AgCu$_{8}$ (I4/mmm)
functional: optPBE-vdW
V/N: 13 Å3/atom

CFC-13 (CClF$_{3}$) (Cmc2$_{1}$), at p = 2 GPa
functional: r²SCAN+D3(BJ)
V/N: 14 Å3/atom